Formula	Case	Functional	Remark	Result
amorphous Ta2O5 with 4.7 OH per nm²	reaction O-H* + HfCp(NMe2)3 → O-Hf(C5H5)(NMe2)2* + HNMe2 (first ligand exchange), 1.27 nm² cell	r²SCAN+rVV10	one patch of a glass that a learned potential made	equilibrium length of the product's newly created Hf-O bond 2.02 angstrom
methylated amorphous SiO₂ with 2.8 Si-CH₃/nm² and 1.4 OH/nm² (model of SiOCH)	reaction O-H* + HfCp2Cl2 → O-Hf(C5H5)Cl2* + CpH (HfCp2Cl2 = dichlorobis(cyclopentadienyl)hafnium), simulation cell cross-section 1.45 nm²	r²SCAN+rVV10	one patch of a glass that a learned potential made; the slab may have a lower form	final-state (FS) bond length of the new Hf–O bond 1.92 angstrom